DFT results

| Crystal | Space group | System | Method | Remark | Result |
|---|---|---|---|---|---|
| low-density a-InGaZnO4 (ρ = 4.75 g/cm³) | - | O atom (neighbours Ga at 1.86 Å (which has 4 O), Ga at 1.88 Å (3 O), In at 2.15 Å (5 O); 2.36 Å from the defect) at an O vacancy (charge +1; the missing O was bonded to 2 In and 1 Ga; nearest metals Ga at 1.7 Å, In at 2.3 Å, In at 2.3 Å, Ga at 3.3 Å and Zn at 3.3 Å) | r2SCAN | not checked against measurements; a learned potential made the glass; this form is never the stable one in HSE06 | isotropic hyperfine interaction constant of the ¹⁷O nucleus -124 MHz; smallest-magnitude principal value of the ¹⁷O hyperfine tensor -116 MHz; intermediate-magnitude principal value of the ¹⁷O hyperfine tensor -117 MHz; ¹⁷O hyperfine principal value (largest in magnitude) -137 MHz |
| quartz (silicon dioxide) | P3221, trigonal | Mg–H complex (Mg_Si–H_i), charge 0, spin 1/2, about C1 symmetry, nucleus: Si with 4 O at 1.61 to 1.62 Å, 3.81 Å from the atom with the most spin | PBEsol on HSE06 geometries | the isotropic part lacks core polarization | isotropic hyperfine interaction with the ²⁹Si nucleus 17.0 MHz; anisotropic HF interaction constant b for ²⁹Si (defined by A∥ = a + 2b) -0.88 MHz |